DFT results

| Compound | Symmetry | Functional | Result |
|---|---|---|---|
| Y3MgNi14 | R3m | DFT-r2SCAN | V/N 13 Å³ per atom |
| FeRu3Al4 | I4/mmm | DFT-r2SCAN | mean Bader atomic volume of iron 14.9 Å^3; mean Bader atomic volume of ruthenium 23.0 Å^3; mean Bader atomic volume of aluminum 5.4 Å^3 |
| MgRhCuAg | F-43m | DFT-r2SCAN | number of 4d electrons per rhodium atom in filled states 8.9; Rh 4d-band center vs. EF (occupied states) -1.84 eV; number of 3d electrons per copper atom in filled states 9.8; Cu 3d-band center vs. EF (occupied states) -2.41 eV; number of 4d electrons per silver atom in filled states 9.8; Ag 4d-band center vs. EF (occupied states) -5.40 eV |
| Ba2Mg2GeSi | P4mm | DFT-r2SCAN | magnitude of e²qQ/h at the Ge site 12.7 MHz; position of the highest-frequency peak in the germanium NQR spectrum 2.11 MHz; main component Vzz of the EFG tensor at Si 0.79 ×10²¹ V/m²; ηQ(Si) 0.00 |